HISS predicts that substitutional N on the O site near the interface of SiO2 on the polar faces of GaN (interface 1 between GaN (Ga face, (0001)) and amorphous SiO2, 2.3 Å into the SiO2, 2 Si nearest neighbours) (remark: one site in one model; the same calculation in HSE06 missed its lab check) has a transition level above valence band of GaN (+1/0) of 0.77 eV and a transition level above valence band of GaN (0/-1) of 2.71 eV.

HSE06 hybrid DFT predicts that a two-Si-coordinated N dangling bond with extra F near the interface of Si3N4 and the polar faces of GaN (1.8 Å inside the a-Si3N4 layer, measured from interface 2 with the N-face (000-1) of GaN) (remark: one site in one model; a metastable level; the glass itself may hold the carrier; a lower structure may be missing; the passivant doesn't stay bonded at the defect; the defect moves or rebonds away from this site; a nearby site is lower; a lower state of another sort isn't counted; this method missed its lab check) has a transition level above valence band of GaN (0/-1) of 0.44 eV.